DFT results

At the GGA-PBEsol level, Cl at the Σ3 (112)[1-10] symmetric tilt grain boundary in fcc Ir (1.38 solute atoms per nm²) (remark: the same calculation in r2SCAN missed its lab check) shows an impurity segregation energy at its preferred segregation site, relative to its preferred site in bulk iridium (negative if bound) of -1.61 eV.